Compound	Symmetry	Theory	Absorption cross section per unit volume of a small sphere in water from 400 to 700 nm [μm²/μm³]	Absorption cross section per unit volume of a small sphere in water from 700 to 1350 nm [μm²/μm³]
ScCuAuZn intermetallic	F4̄3m	DFT-r2SCAN	29	3.6
Zr₂InSb₂ (zirconium indium antimonide)	P4/mbm	DFT-r2SCAN	11	4.6